At the rVV10 level, C5H4N2O2 [P21/m, #11] (-3% uniaxial strain along [010]) (remark: doubtful) shows an electron effective mass of 3.03 m0. At the GGA-PBEsol level, MgSbTe2Br [C2/m, #12] shows an electron effective mass of 0.21 m0. At the vdW-DF-C09 level, Na2H16SO12 [P-1, #2] (+0.75% biaxial strain in the (001) plane) shows an electron effective mass of 0.53 m0. At the rVV10 level, C6H14N8NiO2 [P21/c] (at 4 GPa) shows an electron effective mass of 1.69 m0. At the HSE level, KInF3 [R3, #146] shows an electron effective mass of 0.72 m0. According to r²SCAN, TiGeO4 [I41/amd, #141] (on the lattice of ZrGeO4) has an electron effective mass of 2.77 m0. At the r²SCAN level, Sr5TaSb3O15 [P3m1, #156] shows an electron effective mass of 0.43 m0. At the HSE level, ZrGa2F8 [C2/m, #12] (on the lattice of TiGa2F8) (remark: doubtful) shows an electron effective mass of 7.71 m0. According to rVV10, C6H12Cl2HgN4Se3 [P-1, #2] (remark: doubtful: it relaxed to a cell whose proportions differ from the given one's by over 8%) has an electron effective mass of 1.13 m0. According to HSE, Au4CoSn2S7 [C2] (remark: not the ground state) has an electron effective mass of 1.41 m0. According to r²SCAN, Mg2SnSiAs4 [I-4, #82] (+2% biaxial strain in the (100) plane, other dimensions held) has an electron effective mass of 0.11 m0. According to r²SCAN, Sc3InGaN5 [Imm2] (-4.5% biaxial strain in the (001) plane) has an electron effective mass of 0.34 m0. According to r2SCAN+rVV10, BaMoO4 [I41/amd] has an electron effective mass of 1.08 m0. At the HISS level, C8H12 [C2/c] (at 2 GPa) (remark: doubtful) shows an electron effective mass of 1.20 m0. According to PBEsol+D3(BJ), Na3BrI2 [Cc, #9] (P1 order with 56% unlike pairs) has an electron effective mass of 0.37 m0. At the r²SCAN level, BaSrAl2F10 [C2] (on the lattice of BaSrGa2F10) shows an electron effective mass of 0.55 m0.